AlP (F-43m) with Ge on 3.12% of the Al sites (7.6×10²⁰ cm⁻³), periodic array of neutral dopants, at the undoped r2SCAN lattice, no spin-orbit coupling by TASK on r²SCAN geometries (remark: not checked against measurements; dopant states pin the Fermi level, so the carrier count is an estimate) → projection of the CBM state onto Ge 3.7 %, conduction-band-edge spin splitting ΔEc (minority − majority) 0.036 eV
germanium-doped cubic BN (space group F-43m), 3.12% N-site substitution, 2.7×10²¹ cm⁻³, non-SOC calculation, ordered array of charge-neutral dopants, undoped r2SCAN cell parameters, dopant point group 3m by DFT (r2SCAN) (remark: not checked against measurements; another form is close in energy, and other methods may prefer it) → projection of the CBM state onto Ge 3.9 %, conduction-band-edge spin splitting ΔEc (minority − majority) 0.035 eV